Computed values

With HSE06, we obtain for the (110) surface plane of AuCd-type MoPt (5.8 Å thin film) an average DOS within approximately ±0.2 eV of the Fermi level of 0.740 states/eV per atom.